Calculated properties

| Formula | Functional | Interfacial energy γ [J/m²] |
|---|---|---|
| Ru2Si deposited on CdSe (0001) | DFT-r2SCAN | 1.22 |
| Ti3Pd5 on SiGe(110) | DFT-r2SCAN | 0.03 |
| RhSn on diamond(111) | DFT-r2SCAN | 3.94 |
| Mo deposited on CdTe (110) | DFT-r2SCAN | 1.49 |
| Ir2Si deposited on 3C-SiC (001) | DFT-r2SCAN | 0.94 |
| ErAu2 deposited on diamond (001) | DFT-r2SCAN | 2.89 |
| Hf2Cu deposited on diamond (001) | DFT-r2SCAN | 2.48 |
| ScSb deposited on 6H-SiC (0001) | DFT-r2SCAN | 1.49 |
| ZrRuSi deposited on Cd2SeTe (001) | DFT-r2SCAN | 0.49 |
| PdTe2 deposited on GaN (0001) | DFT-r2SCAN | 1.31 |
| YSn3 deposited on AlAs (001) | DFT-r2SCAN | 0.03 |
| PdH deposited on AlGaN2 (0001) | DFT-r2SCAN | 0.28 |
| WC deposited on β-Ga2O3 (010) | DFT-r2SCAN | 3.32 |
| VSn2 deposited on 6H-SiC (000-1) | DFT-r2SCAN | 1.45 |
| Ni2In3 deposited on ZnO (0001) | DFT-r2SCAN | 0.02 |
| ErSi deposited on AlN (0001) | DFT-r2SCAN | 1.92 |
| AuGa2 deposited on Si (111) | DFT-r2SCAN | 0.58 |
| Hf5Si3 deposited on Si (001), with Er segregation | DFT-r2SCAN | 0.61 |
| In deposited on 3C-SiC (110) | DFT-r2SCAN | 1.93 |
| WSi2 deposited on Si (111), with As segregation | DFT-r2SCAN | 1.59 |
| ScH2 deposited on diamond (111) | DFT-r2SCAN | 2.50 |
| HfGa3 deposited on β-Ga2O3 (100) | DFT-r2SCAN | -0.46 |
| PdCu3 deposited on ZnO (10-10) | DFT-r2SCAN | 1.42 |
| Ti5Si3 deposited on Cd2SeTe (110) | DFT-r2SCAN | 0.80 |
| Ta2Si deposited on Si (001), with P segregation | DFT-r2SCAN | 1.33 |
| CoSn2 deposited on c-BN (110) | DFT-r2SCAN | 3.43 |
| Ir deposited on AlGaSb2 (001) | DFT-r2SCAN | 0.12 |
| K deposited on CdSe (000-1) | DFT-r2SCAN | -1.98 |
| Ni3B deposited on ZnO (10-10) | DFT-r2SCAN | 1.84 |
| Ta2B deposited on Ge (110) | DFT-r2SCAN | 1.41 |
| Er3Si5 deposited on Si (001), with Al segregation | DFT-r2SCAN | 0.88 |
| LaPt5 deposited on Ga2AsSb (110) | DFT-r2SCAN | 0.22 |